DFT results

[TPSS] Al2AgCo (space group P4/mmm), -2.4% biaxial strain in the (001) plane, indexed on the ordered cell: average DOS within approximately ±0.4 eV of the Fermi level = 0.348 states/eV per atom, spin polarization around the Fermi energy = 19.50 %, largest on-site spin moment = 0.460 Bohr magnetons
[rSCAN] SiS2 (space group P42/nmc), sheet, 2 layers: electron effective mass m* = 0.28 m0
[GGA-PBEsol] C40 TaSi2 (0001), d_slab = 8.7 Å: average DOS within approximately ±0.2 eV of the Fermi level = 0.736 states/eV per atom
[SevenNet-0 (machine-learned potential)] ZrHfO4 (110) (space group I41/a), d_slab = 5.4 Å: E_surf = 1.5 J m-2
[HSE06@PBE] AlGaInAs3 (010) (space group Imm2), d_slab = 6.2 Å: electron affinity χ = 4.6 eV
[mBJ] ZnS (space group R3m): calculated max. energy gap near E_F = 3.659 eV, calculated energy of the lowest unoccupied state relative to the highest occupied state = 3.659 eV [measured: ZnS (zincblende, F-43m): band gap = 3.8 eV (direct)]
[GGA-PBE] HfZr2TiN4 (space group Pmm2): length of lattice vector a = 3.186 Å, lattice constant b = 4.514 Å, lattice parameter c = 6.375 Å
[GGA-PBEsol] ferroelectric NbLiO3 (11-20), d_slab = 10.3 Å: calculated bandgap energy = 3.1 eV [measured: bulk NbLiO3 (R3c): band gap = 4.0 eV (approximate)]
[GGA-PBEsol] HfSiC2 (space group P3m1), C-site P (P_{C}) (site 3 of 6), 16.7% P-doped (remark: doubtful): calculated max. energy gap near E_F = 0.321 eV
[GGA-PBEsol] Nb5CN4 (110) (space group I4/m), d_slab = 19.7 Å: work function = 3.3 eV
[GGA-PBE] GeSi3 (space group C2), (100) surface, 13.5 Å film, hydrogen-capped: film thickness t between the outermost non-hydrogen atom centers = 11.39 Å, d_min (non-H atoms only) = 2.314 Å
[GGA-PBEsol] cubic RbBH4 (001) (space group F-43m), d_slab = 7.0 Å: E_surf = 0.1 J m-2
[GGA-PBEsol] TeSe (space group C2) (remark: doubtful: it includes the strain energy of another functional's geometry): formation enthalpy = 0.0 eV per atom
[GGA-PBEsol] periclase (MgO), (110) slab, d_slab = 6.0 Å (remark: doubtful: it includes the strain energy of another functional's geometry): E_surf = 2.5 J m-2 [measured: MgO (Fm-3m): surface energy = 1.2 J/m² (298 K)]
[GGA-PBE] Co, slab cut parallel to the (001) plane, ca. 9 Å thick: average DOS within approximately ±0.2 eV of the Fermi level = 1.126 states/eV per atom, spin polarization around the Fermi energy = -74.66 %, largest on-site spin moment = 1.874 Bohr magnetons
[GGA-PBE] L10 FeNi (110) (space group P4/mmm), d_slab = 7.1 Å: E_surf = 2.4 J m-2